When a vacuum-separated HfO$_2$ (101) slab containing 4 cation planes and constructed from the non-centrosymmetric orthorhombic structure (space group Pca2_1) (polar axis c, with 3 H2O taken up on each face and 1 × (H⁺ taken off on the positive face and H⁺ added on the negative face) per 36 Å² cell) is calculated with r2SCAN+rVV10 (remark: not checked against measurements), the mean bond length of OH bound to 3 cations (at the polarization's positive face) is 2.24 Å and the mean Bader charge of OH bound to 3 cations (at the polarization's positive face) is -0.67 e. We ran r2SCAN+rVV10 on a free-standing (101) slab of tetragonal (P42/nmc) ZrO$_2$ with 5 cation layers (indexed on a 3.6 × 3.6 × 5.2 Å cell, with 5 H2O taken up on each face per 45 Å² cell) (remark: not checked against measurements; some molecules are loosely bound and turn easily; sensitive to the arrangement of H) and found that its mean bond length of OH bound to 3 cations (at the face with the lower vacuum level) is 2.36 Å, its mean Bader charge of OH bound to 3 cations (at the face with the lower vacuum level) is -0.72 e, its mean Bader charge of H2O bound to no cations (at the face with the lower vacuum level) is -0.01 e, its mean bond length of H2O bound to 1 cation (at the face with the lower vacuum level) is 2.49 Å and its mean Bader charge of H2O bound to 1 cation (at the face with the lower vacuum level) is -0.02 e. We ran r2SCAN+rVV10 on a free-standing (101) slab of tetragonal (P42/nmc) Hf$_{0.5}$Zr$_{0.5}$O$_2$ with 5 cation layers (indexed on a 3.6 × 3.6 × 5.2 Å cell, Hf and Zr in alternate planes, with 4 H2O taken up on each face per 45 Å² cell) (remark: not checked against measurements; it may have no barrier to the lower form; sensitive to the arrangement of H; only metastable) and found that its mean bond length of OH bound to 3 cations (at the face with the higher vacuum level) is 2.36 Å, its mean Bader charge of OH bound to 3 cations (at the face with the higher vacuum level) is -0.71 e, its mean bond length of H2O bound to 1 cation (at the face with the higher vacuum level) is 2.40 Å and its mean Bader charge of H2O bound to 1 cation (at the face with the higher vacuum level) is -0.02 e. We ran r2SCAN+rVV10 on a free-standing α-Al$_2$O$_3$(11$\bar{2}$0) slab (corundum, R$\bar{3}$c) with 6 cation layers (indexed on a 4.8 × 4.8 × 13.0 Å cell, with 4 HF taken up on each face per 36 Å² cell) (remark: not checked against measurements) and found that its mean bond length of OH bound to 3 cations (at the surface) is 1.94 Å, its mean Bader charge of OH bound to 3 cations (at the surface) is -0.85 e and its mean Bader charge of H2O bound to no cations (at the surface) is 0.06 e.